crystal, case, functional, valence band maximum below the vacuum level [eV]
C, "P at a substitutional site (PC) in a sheet, site fraction 1/32", DFT-HSE06, 4.8